| crystal | space group | method | r2SCAN overall share of valence-band-edge spins along a single axis [%] | conduction-band-edge spin splitting calculated with r²SCAN [meV] | linear-in-k spin-splitting parameter of the conduction band edge from r²SCAN [eV Å] | r2SCAN Rashba fraction of the CBM spin texture [%] | uniaxial spin fraction at the CB edge (r2SCAN) [%] | overall uniaxial spin fraction at the conduction band minimum in r²SCAN [%] |
|---|---|---|---|---|---|---|---|---|
| Ag$_2$BeSiTe$_4$ | I-4, tetragonal | r²SCAN with spin-orbit coupling | 50 | 5 | 0.26 | 76 | 73 | 47 |